Calculated properties

Compound, Space group, System, Functional, net magnetization [μB/atom]
NpOI, P4/nmm, "two-dimensional structure, 1 layer", rVV10+SOC, 1.2